Computed values

| formula | space group | case | method | remark | computed E$_g$ (direct) [eV] |
|---|---|---|---|---|---|
| PbSnO2 | P4mm | - | rev-vdW-DF2 | - | 1.888 |
| trigonal PbGe$_2$S$_3$ | P$\bar{3}$m1 | - | PW91 | doubtful: the gap is so narrow that the bands may be crossed or inverted | 0.028 |
| SnS$_2$ (stannic sulfide) | - | two-dimensional (2D) nanosheet, uniaxial Δa/a$_0$ = -1.6%, with a the shortest lattice vector | HSE06@PBE | - | 2.633 |
| tetragonal Sn$_3$CdO$_4$ | P4mm | - | DFT-HSE06 | - | 1.968 |
| hexagonal YSeH | P$\bar{6}$m2 | - | DFT (LDA) | - | 1.684 |
| rhombohedral Ti$_2$Ni$_2$GaP | R3m | - | revPBE+U | - | 0.148 |
| hexagonal AlB$_3$N$_4$ | P$\bar{6}$m2 | at p = 1 GPa | r2SCAN+D4 | - | 2.954 |
| tetragonal LaTaO$_4$ (lanthanum orthotantalate) | P$\bar{4}$m2 | keeping the YTaO$_4$ lattice | GW (G0W0 from PBE) | - | 3.116 |